Cd4Zn2SeSTe4 (No. 5) by HSE06@PBE → calculated band gap 1.5 eV
ZrTi(10-10) surface (No. 164), film 10.5 angstroms in thickness by PBEsol → calculated band gap 0.0 eV